Within GGA-PBEsol, the NiAs-type titanium arsenide (20-21) surface is found to have an electron work function of 3.89 eV.
the Zr2Nb3Re (11-23) surface in R-3m was studied in r²SCAN, where its electron work function equals 3.74 eV.
the Sc3ZnGa2 (112) surface in Cmcm was studied in r²SCAN, where its electron work function equals 3.52 eV.
Within r²SCAN, the Sc2CuGa8 (112) surface in P4/mmm is found to have an electron work function of 4.24 eV.
the L10 iron palladium (101) surface was studied in r²SCAN, where its electron work function equals 4.61 eV.
The (10-1) surface of TiMoS3 in P21/m was studied in r²SCAN, where its electron work function equals 4.68 eV.
The (114) surface of LiPdSn4 in I4/mcm was studied in r2SCAN+rVV10, where its electron work function equals 4.12 eV.
As measured, Ti5Si3 (P63/mcm) has a work function of 3.71 eV. Within r²SCAN, the D88 pentatitanium trisilicide (0001) surface (another termination) is found to have an electron work function of 3.18 eV.
Within r²SCAN, the Heusler Ni2HfAl (331) surface (without spin polarization) is found to have an electron work function of 4.34 eV.
The (310) surface of LiHf4N5 in I4/m was studied in r2SCAN+rVV10, where its electron work function equals 2.19 eV.
Within r²SCAN, the Fe2Ni5Ga (111) surface in Fmmm is found to have an electron work function of 4.49 eV.
Within GGA-PBEsol, the Zr3Si (310) surface in P42/n is found to have an electron work function of 3.49 eV.
the Y5Pt2 (100) surface in C2/c was studied in r²SCAN, where its electron work function equals 2.88 eV.
Within r²SCAN, the ThNi2Si2 (100) surface in P4/nmm (without spin polarization) is found to have an electron work function of 3.93 eV.
the Zr3C2Bi (0001) surface in P63/mmc was studied in r²SCAN, where its electron work function equals 4.68 eV.
Within r²SCAN, the Sb3Te2 (0001) surface in P-3m1 is found to have an electron work function of 4.34 eV.
Within r2SCAN+rVV10, the (001) surface of GeIr2O6 in C2/m is found to have an electron work function of 6.20 eV.
the Sc3GeSe2 (10-1) surface in C2/m was studied in r2SCAN+rVV10, where its electron work function equals 3.48 eV.
the beta-zirconium monosilicide (101) surface was studied in GGA-PBEsol, where its electron work function equals 4.18 eV.
Within GGA-PBEsol, the SrNi4Sn2 (310) surface in I4/mcm (without spin polarization) is found to have an electron work function of 3.92 eV.
Within r²SCAN, the Zr4PdSi (221) surface in P4/mcc is found to have an electron work function of 3.74 eV.
Within r²SCAN, the Zr6N (10-13) surface in P-3m1 is found to have an electron work function of 3.86 eV.
Within GGA-PBEsol, the TiV2C2 (103) surface in Immm is found to have an electron work function of 4.21 eV.
The (111) surface of Cu2As in P4/nmm was studied in r²SCAN, where its electron work function equals 4.92 eV.